r²SCAN + one-dimensional multiphonon theory with HSE06 coupling run on 4H-silicon carbide, complex formed by a missing C atom and substitutional vanadium on the Si site, C at the h site, Si at the k site, total moment 1 μB for q = +2 and 2 μB for q = +1, metastable geometry for q = +1 (remark: such values missed their lab check badly, and real capture can be far faster) finished: direct multiphonon capture cross-section at 300 K (hole capture at charge +1) = 4.2e-18 cm²
PBEsol run on calcium and titanium co-doped zinc blende Al0.75Sc0.25N, 8.33 at.% Ca and 8.33 at.% Ti on the cation sublattice, zero external stress, random alloy modelled by one Al28Sc12Ti4Ca4N48 SQS (remark: not checked against measurements) finished: lattice constant a = 4.578 Å
r²SCAN on r²SCAN+rVV10 geometries run on bare wurtzite ZnO(10-10), surface Zn atom (bonded to 3 O, and to O of the adsorbate; level with the adsorbate-free surface's top heavy atom; one of 4 alike) beside the adsorbed product of the step Ti(OiPr)4 → Ti(OiPr)3* + OiPr*, coverage 0.75 per nm² (remark: the product may have lower forms) finished: Bader charge of Zn (ground state) = 1.28 e, Bader charge of Zn (with the core hole, counting its charge) = 1.87 e, range of the initial-state Zn 2p3/2 shifts over the like atoms (highest less lowest) = 0.50 eV
binary-encounter-Bethe (BEB) theory on G0W0 levels//ωB97X-D3(BJ) run on gaseous SiEt(NMe2), name: (dimethylamido)(ethyl)silicon (remark: not checked against measurements) finished: electron energy at the peak of the ionization cross section = 68 eV
binary-encounter-Bethe (BEB) theory on G0W0 levels//ωB97X-D3(BJ) run on gaseous Rh(dmae)2, name: bis(2-dimethylaminoethoxo)rhodium (remark: not checked against measurements) finished: total electron-impact ionization cross section at 8 eV = 0.394 Å², total electron-impact ionization cross section at 10 eV = 1.84 Å², total electron-impact ionization cross section at 12 eV = 3.90 Å², total electron-impact ionization cross section at 15 eV = 8.01 Å², total electron-impact ionization cross section at 20 eV = 16.5 Å², total electron-impact ionization cross section at 30 eV = 28.7 Å²
optB88-vdW//rev-vdW-DF2 run on reaction Ir(C2H4)2(Cp)* + H* → Ir(C2H4)2* + CpH* on Ir(100) (remark: the same calculation in rev-vdW-DF2 missed its lab check; only an estimate, as no saddle converged) finished: activation barrier from the separately adsorbed reactants = 0.42 eV
DD-PBE0 on r²SCAN geometries run on interstitial Ir in amorphous MgSiO3, charge q = 0, average of all cells (remark: not checked against measurements; a learned potential made the glass) finished: barrier to migrate 10 Å from its lowest site = 2.57 eV
HSE06-D3(BJ)//r²SCAN+rVV10 with a CCSD(T) cluster correction run on a-SiO2 with F at an areal density of 4.1 × 10¹⁴ cm⁻², etch step (*O)2SiF2 + HF(g) + NH3(g) → (*O)SiF3 + *OH + NH3(g) (HF breaking the Si-O back bond, with NH3 as the proton's relay; once the site has reacted with 1 HF), at the Si atom initially bonded to two F (1.56, 1.57 Å) and two O (1.60, 1.60 Å), 1.60 Å bond cleaved, 1.45 nm² surface cell (remark: r2SCAN+rVV10 missed its lab check on barriers; one patch of a glass that a learned potential made; one site of one small amorphous model; the surface is metastable, as it has a lower form) finished: activation barrier (from an intermediate) = 0.35 eV, transition-state energy (relative to the separated reactants) = -0.77 eV, reverse barrier (from an intermediate) = 0.52 eV, overall barrier (largest rise from any state to a later one, desorption included) = 0.70 eV
PW6B95-D3(BJ)//ωB97X-D3(BJ) run on reactant complex of the gas-phase ligand exchange V(N(CH3)2)4 + AlCl3 → V(N(CH3)2)3Cl + Al(N(CH3)2)Cl2, doublet state (remark: not checked against measurements) finished: enthalpy at 298 K relative to the separated reactants = -183.3 kJ/mol
HSE06-D3(BJ) on r²SCAN+rVV10 geometries run on a bilayer of MoSiGeN4 (N-Si-N-Mo-N-Ge-N from the bottom) in AbBcBbA AbBcBbA stacking, sites lettered from the bottom, anions in capitals (remark: not checked against measurements) finished: electrostatic potential step (vacuum above minus below) = -1055.9 mV
r²SCAN run on amorphous In-Ga oxide (In:Ga = 1:5), O atom (bonded to 1 In and 2 Ga; 2.54 Å from the defect) at an O vacancy (charge 0; the missing O was bonded to 3 Ga; nearest metals Ga at 1.9 Å, Ga at 2.2 Å, Ga at 2.4 Å, Ga at 2.6 Å and Ga at 3.9 Å) (remark: not checked against measurements; a learned potential made the glass; with the core hole its sign may differ) finished: initial-state O 1s binding-energy shift (relative to its element's mean in the defect-free film) = -0.15 eV, initial-state O 1s binding-energy shift (relative to the same atom without the defect) = 0.32 eV
HSE06 on r²SCAN+rVV10 geometries run on Pca21-phase Hf0.5Zr0.5O2 with lanthanum on 6.25% of its cation sites, 1.56% of its O sites vacant to compensate and a further 1.56% vacant without compensation, zero stress, single Hf15Zr15La2O62 SQS, homogeneous polarization switching via the tetragonal phase (remark: not checked against measurements; an electronic state is unsure) finished: switching barrier = 61.0 meV per formula unit
harmonic transition-state theory on rev-vdW-DF2 run on HCOOH* dissociating to CHOH* + O* on Ru(10-15) at 1.2 chd/nm², 1.69 nm² cell, chd: 1,3-cyclohexadiene (remark: this method missed its lab check on clean surfaces' barriers; any barrier to entering the layer is left out) finished: log10 of the reaction probability per collision from the gas (300 °C, if the layer doesn't block it) = -0.4
rev-vdW-DF2//r²SCAN+rVV10 run on silicon (100)-(2×1) with a single chlorine on each dimer atom, etch step (*Si)SiCl3 + F(g) → *Si• + SiCl3F(g) (F• breaking the last Si-Si back bond; once the site has reacted with 2 Cl2), 1.18 nm² supercell (remark: r2SCAN+rVV10 missed its lab check on barriers; includes the strain of a crowded layer; no saddle was found; semilocal DFT tends to lower or remove radicals' barriers) finished: overall barrier (largest rise from any state to a later one, desorption included) = 0.29 eV
r²SCAN + T-matrix and Boltzmann transport run on ZnTe (zinc telluride) (F-43m), substitutional Sb on the Te site (SbTe), defects of charge -1 at 1 × 10²⁰ cm⁻³, no scattering by free electrons or holes (remark: this method missed its lab check on dopants that give free carriers; the defect's scattering is probably a little low; the change in the bonds probably reaches beyond the atoms calculated) finished: mean phonon-defect scattering rate from the force-constant change alone (0.5 THz) = 0.0048 ns⁻¹, mean phonon-defect scattering rate from the force-constant change alone (1 THz) = 0.27 ns⁻¹, mean phonon-defect scattering rate from the force-constant change alone (1.5 THz) = 8.5 ns⁻¹, mean phonon-defect scattering rate from the force-constant change alone (2 THz) = 6.5 ns⁻¹
PBE0-D3(BJ) on r²SCAN+rVV10 geometries run on amorphous Ta3N5, one He atom, at one cell's bottleneck, in a ring of 4 Ta and 4 N atoms, centred 1.66 Å from the nearest atom of the undisturbed glass, closest contact He to N 1.94 Å (remark: not checked against measurements; a learned potential made the glass; counted from a lower form of the glass) finished: barrier to diffusion (highest point of the easiest path through the glass, relative to the lowest site) = 1.62 eV
ωB97M-V//ωB97X-D3(BJ) run on pre-abstraction complex for Zn(CH3)2 + O → Zn(CH2)(CH3) + OH (gas phase), triplet multiplicity (remark: not checked against measurements; a structure keeps a stray imaginary mode) finished: enthalpy at 298 K relative to the separated reactants = -66.5 kJ/mol
PBEsol on HSE06 geometries run on α-aluminium oxide (R-3c), substitutional Re on the Al site (ReAl), charge +1, spin 3/2, about C3 symmetry, nucleus: O with 4 Al at 1.82 to 1.98 Å, 3.85 Å from the atom with the most spin, mean of 3 alike finished: isotropic ¹⁷O hyperfine coupling a = -1.42 MHz, axial ¹⁷O hyperfine coupling b (A∥ = a + 2b) = -0.38 MHz, quadrupole coupling eQVzz/h of ¹⁷O = 2.14 MHz, net spin on the atom (in its Voronoi cell) = 0.004 electrons
HSE06 on r²SCAN+rVV10 geometries run on planar-constrained hexagonal h-AlN with 37.5% of the cations replaced by Mg and 12.5% by W, zero external stress, random alloy modelled by one Al24Mg18W6N48 SQS (remark: this method missed its lab check; a structure wasn't relaxed in its final electronic state; a structure has almost no gap, so the k-mesh may be too coarse) finished: computed band gap (counting any defect levels) = 0.00 eV
transition-state theory with Eckart tunneling on PW6B95-D3(BJ)//ωB97X-D3(BJ) run on gas-phase ligand metathesis Zr(N(CH3)2)4 + SiH2Cl2 ⟶ Zr(N(CH3)2)3Cl + SiH2ClN(CH3)2 (remark: not checked against measurements; overstated, as the saddle lies below the reactants) finished: log10 of the rate constant in cm³ molecule⁻¹ s⁻¹ (100 °C, high-pressure limit) = -10.9, log10 of the rate constant in cm³ molecule⁻¹ s⁻¹ (200 °C, high-pressure limit) = -12.1, log10 of the rate constant in cm³ molecule⁻¹ s⁻¹ (300 °C, high-pressure limit) = -12.8, log10 of the rate constant in cm³ molecule⁻¹ s⁻¹ (400 °C, high-pressure limit) = -13.3
HSE06-D3(BJ)//r²SCAN+rVV10 with a ωB97M-V cluster correction run on β-phase Si3N4 (0001) surface functionalized with chlorine at 6.0 atoms/nm² and NH at 6.0 groups/nm², etch step (*N)2(*NH)SiCl + HF(g) + HF(g) → (*N)2SiClF + *NH2 + HF(g) (HF breaking the Si-N back bond (to *NH), with a second HF as the proton's relay), cell area 1.50 nm² (remark: not checked against measurements) finished: co-adsorption energy of both molecules before reaction (negative if bound) = -0.49 eV
HSE06 run on zinc-blende gallium(III) phosphide (F-43m), Si–O defect pair (SiGa–OP), charge +1, spin 1/2, about Cs symmetry, nucleus: Ga with 4 P at 2.36 to 2.39 Å, 3.82 Å from the atom with the most spin, mean of 2 alike (remark: this charge is never the stable one) finished: net spin on the atom (in its Voronoi cell) = 0.010 electrons, net s spin on the atom (in its PAW sphere) = 0.003 electrons, net p spin on the atom (in its PAW sphere) = 0.004 electrons, net d spin on the atom (in its PAW sphere) = 0.001 electrons
r²SCAN run on MgZn3Se4 (P-43m), substitutional Na on the Zn site (NaZn), ordered alloy finished: distance from the Na atom to its nearest neighbour, Se (charge 0) = 2.68 Å, displacement of the Na atom from the lattice site (charge 0) = 0.12 Å
r²SCAN-D4/SMD//B3LYP-D4 run on the aqueous cleavage of the In-O bond of In(OH)2(H2O)-OGa(OH)2(H2O) (a cluster model of an oxide of In, Ga, Zn or Sn, such as IGZO or ITO) by HCl, 3 further explicit waters, etchant at 1 mol/L, its parts already together, a path on which the metal first binds the new group (remark: this method missed its lab check; includes the metal's uptake of water; the metal may hold too few waters; forms with a further bridge, which can be much lower, were left out) finished: Gibbs energy of the first transition state relative to the separated reactants (In-Cl forms, 25 °C) = -69.5 kJ/mol, Gibbs energy of the product complex relative to the separated reactants (25 °C) = -94.8 kJ/mol